{"formula": "GaAs", "case": "Vac_Ga-Sn_Ga, charge 0, spin 1, about Cs symmetry, nucleus: Ga with 4 As at 2.44 to 2.47 Å, 2.44 Å from the atom with the most spin", "xc": "DD-PBE0 on HSE06 geometries", "remark": "probably depends on the cell's size; the isotropic part lacks core polarization", "⁶⁹Ga isotropic hyperfine coupling [MHz]": -15.8, "⁶⁹Ga anisotropic hyperfine parameter b (A∥ = a + 2b) [MHz]": 1.08}
{"formula": "beta-Ga₂O₃", "sg": "C2/m, monoclinic", "case": "Vac_O-S_O, charge +1, spin 1/2, on the O site with 3 Ga at a mean 1.91 Å and the O site with 3 Ga at a mean 1.91 Å, about C1 symmetry, nucleus: Ga with 5 O at 1.90 to 2.02 Å, 3.54 Å from the atom with the most spin", "xc": "DD-PBE0 on HSE06 geometries", "remark": "this charge is never the stable one; the isotropic part lacks core polarization", "⁶⁹Ga isotropic hyperfine coupling [MHz]": 98.6, "⁶⁹Ga anisotropic hyperfine parameter b (A∥ = a + 2b) [MHz]": 6.53}
{"formula": "GaN", "case": "Mg_Ga-Ca_Ga, charge -1, spin 1/2, about Cs symmetry, nucleus: Ga with 4 N at 1.93 to 1.95 Å, 4.65 Å from the atom with the most spin, mean of 2 alike", "xc": "PBEsol on HSE06 geometries", "remark": "the isotropic part lacks core polarization", "⁶⁹Ga isotropic hyperfine coupling [MHz]": -4.44, "⁶⁹Ga anisotropic hyperfine parameter b (A∥ = a + 2b) [MHz]": 2.70}
{"formula": "GaP", "case": "S_P-S_P, charge +1, spin 1/2, about C2v symmetry, nucleus: Ga with 2 P at 2.39 to 2.40 Å and 2 S at 2.53 Å, with the most spin", "xc": "r²SCAN on HSE06 geometries", "remark": "this charge is never the stable one; the isotropic part lacks core polarization; in a test radical the isotropic part was over 25% off the all-electron value", "⁶⁹Ga isotropic hyperfine coupling [MHz]": 3413, "⁶⁹Ga anisotropic hyperfine parameter b (A∥ = a + 2b) [MHz]": 34.9}